Computed values

formula	functional	C-Si distance in the transition state (breaking bond) [Å]	magnitude of the transition state's imaginary frequency (rigid slab) [cm-1]	net Bader charge on the adsorbate in the transition state [e]	zero-point correction to the forward barrier [eV]
reaction SiCH3* → CH3* + Si* on Si-terminated PtSi(011) (axes b < a < c)	rev-vdW-DF2	2.05	181	0.26	-0.06
*SiF3CH3 → *CH3 + *SiF3 on the Si-terminated (10-12) facet of TaSi2	rev-vdW-DF2	2.04	110	-0.48	-0.04
elementary step SiHCH3* → CH3* + SiH* on Si-terminated RhSi(011) in the MnP structure (b < a < c setting)	rev-vdW-DF2	2.21	212	0.27	-0.04
reaction SiICH2CHCH2* → CH2CHCH2* + SiI* on Si-terminated IrSi(011) (axes b < a < c)	rev-vdW-DF2	2.49	114	-0.28	-0.04